Computed values

When the (201) NiGeO₃ surface (#51) (O-terminated, with O and O beneath) is calculated with r2SCAN+U, the filled surface states above valence top is 0.16 eV and the tensile surface stress averaged over directions is 0.4 N/m.

We ran r2SCAN+rVV10 with HSE06 band edges on N on Se's site in Al2Se3 (Cc) (site 4a at 0.16 0.08 0.38) (remark: further charges may be stable) and found that its zero phonon line (electron capture at charge 0) is 2.34 eV, its relaxation energy (electron capture at charge 0) is 0.33 eV, its mean phonon energy (electron capture at charge 0) is 39 meV, its lower bound on the Huang Rhys factor (electron capture at charge 0) is 8.5, its classical barrier to nonradiative capture (electron capture at charge 0) is 3.09 eV and its emission peak if radiative (electron capture at charge 0) is 2.01 eV.

When Ga in dilute solid solution in Sc₄GeS₂ (#63) is calculated with DFT-r2SCAN (remark: it replaces Ge), the heat of solution at saturation is 0.08 eV and the change of volume is 1.4 Å³ per solute atom.

We ran r2SCAN+U+rVV10 on Ca3MnBr8 (R-3m) and found that its exfoliation energy is 10.5 meV/Å², its exfoliation energy is 52 meV/atom, its layer ionisation energy is 7.29 eV and its layer electron affinity is 2.99 eV.